an O vacancy near the interface of amorphous La2O3 on amorphous SiO2 (2.4 Å into the amorphous La2O3 from interface 1, total charge 0, reaction: the O vacancy + H2 → 2 H on its cations) was studied in RPBE (remark: one path at one site in one model; a doubtful saddle; no saddle lies above both ends; a lower spin state wasn't relaxed; not checked against measurements), where its apparent reaction barrier measured from the isolated neutral site and gaseous H2 equals 0.44 eV.

Within RPBE, near-interfacial V_O in model 2 of an amorphous HfO2/SiO2 bilayer, both layers amorphous (1.8 Å into the amorphous HfO2 from interface 1, total charge 0, reaction: among the atoms of the O vacancy + H2, a step that breaks Hf-O, Hf-O, Hf-H, Hf-H, Hf-O and Hf-O and forms Hf-H, Hf-H, Hf-O and Hf-H) (remark: one path at one site in one model; a more direct path may be much lower; not checked against measurements) is found to have an apparent reaction barrier measured from the isolated neutral site and gaseous H2 of -0.03 eV.

Within HSE, a regular Al-O bond near the interface of Al2O3 on In-terminated InAs(001) (2.4 Å into the amorphous Al2O3 from interface 1, the upper cation-terminated (001) face of InAs against Al2O3, total charge 0, reaction: among the atoms of Al-O + H2, a step that breaks O-Al, O-Al, Al-O, Al-O, Al-O, Al-O and H-H and forms In-H, Al-O, Al-O, O-Al and O-H) (remark: one path at one site in one model; a more direct path may be much lower; an end point may not be fully relaxed; HSE06 and r2SCAN have different tops; not checked against measurements) is found to have an apparent reaction barrier measured from the isolated neutral site and gaseous H2 of 0.96 eV.

V_O defect in the interface region of HfO2 on Si(001) (2.7 Å into the amorphous HfO2 from interface 1, the upper (001) face of Si against HfO2, total charge 0, reaction: the O vacancy + H2 → 2 H on its cations) was studied in r²SCAN (remark: one path at one site in one model; the H2 is bound to the site; a doubtful saddle; no saddle lies above both ends; not checked against measurements), where its apparent reaction barrier measured from the isolated neutral site and gaseous H2 equals 0.57 eV.